Calculated properties

- Heusler TiFe₂Sn: PBEsol (remark: doubtful: two programs disagree under PBEsol) refractive index at 589 nm 3.889, extinction coefficient at 589 nm 3.115, extinction coefficient at 193 nm 1.841
- Ag₂AuIn (No. 225): PBEsol (remark: doubtful) refractive index at 589 nm 1.472
- AgAsSe (No. 62): mBJ (remark: doubtful) refractive index at 589 nm 3.226
- Sr₂GeAs₂ (No. 14): mBEEF (remark: doubtful) refractive index at 589 nm 3.555
- wurtzite ZnO (P63mc), Zr substituting for Zn, 1 in 18: r2SCAN refractive index at 589 nm 1.231, extinction coefficient at 589 nm 0.110, refractive index at 193 nm 2.056, extinction coefficient at 193 nm 0.656
- Ag2SbAsSe2 (Pmn21): MN15-L (remark: doubtful) refractive index at 589 nm 3.445
- RuAl₃ (No. 136): r2SCAN (remark: doubtful: two programs disagree under PBEsol) refractive index at 589 nm 4.329, extinction coefficient at 589 nm 1.555
- Sc₄C₃ (No. 220), W_{Sc} center, site fraction 1/16: PBEsol (remark: doubtful) refractive index at 589 nm 3.912
- GeS₂ (No. 137), Pt_{Ge} center, site fraction 1/8: r2SCAN+D3(BJ) refractive index at 589 nm 2.745, extinction coefficient at 589 nm 0.413, refractive index at 193 nm 2.011
- MoSiGe (No. 153): LDA (remark: doubtful) refractive index at 589 nm 4.988, extinction coefficient at 589 nm 2.630
- ScHf2B6 (P-31m), W substituting for Hf, 1 in 12: PBEsol refractive index at 589 nm 3.896, refractive index at 193 nm 2.000, extinction coefficient at 193 nm 1.853
- MgZrRhGa (No. 216): PBEsol (remark: doubtful: two programs disagree under PBEsol) refractive index at 589 nm 3.349
- CuAgHgSiSe₂Te₂ (No. 39): PBEsol (remark: doubtful: two programs disagree under PBEsol) refractive index at 589 nm 3.243, extinction coefficient at 589 nm 1.425
- MoGe2 (P6222): r2SCAN (remark: doubtful: two programs disagree under PBEsol) refractive index at 589 nm 5.214
- Ni3Sn-type Ni₃In: PBEsol refractive index at 589 nm 2.208, refractive index at 193 nm 1.370, extinction coefficient at 193 nm 1.848
- ordered In₀.₅Ga₀.₅Ag₃ (No. 123): MS-PBEl (remark: doubtful) refractive index at 589 nm 0.717, extinction coefficient at 193 nm 1.522
- Mn3WO6 (R-3), Ta substituting for W (site 1 of 2), 1 in 4: r2SCAN (remark: not the ground state) refractive index at 589 nm 2.037, refractive index at 193 nm 2.130
- Cd₂Si (No. 225): MS-PBEl (remark: doubtful) refractive index at 589 nm 4.213, refractive index at 193 nm 0.515
- LiRhSe₂ (No. 164): r2SCAN (remark: doubtful: the k-mesh, or the interpolation on it, may be too coarse) refractive index at 589 nm 3.711, extinction coefficient at 193 nm 1.700
- ordered CdSe₀.₁₂₅Te₀.₈₇₅ (No. 25): HSE06 (remark: doubtful) refractive index at 589 nm 2.897, refractive index at 193 nm 2.142, extinction coefficient at 193 nm 1.851
- CaIrO₃ (No. 63): r2SCAN refractive index at 589 nm 2.565, extinction coefficient at 589 nm 0.063, refractive index at 193 nm 2.315
- Hf₂In₄Ga (No. 127), neutral Gaᵢ center, cell size N_atoms = 28: PBEsol (remark: doubtful) refractive index at 589 nm 3.814
- Ca₄GeTe₅ (No. 79): HSE06 (remark: doubtful: two programs disagree under PBEsol) refractive index at 589 nm 3.024
- Ta₂NbMoB₄ (No. 38), neutral Hᵢ center, cell size N_atoms = 24: PBEsol refractive index at 589 nm 2.910, refractive index at 193 nm 1.976
- ordered Rb₀.₅Cs₀.₅Au₂As₀.₂₅P₀.₇₅ (No. 21): PBEsol (remark: doubtful) refractive index at 589 nm 2.932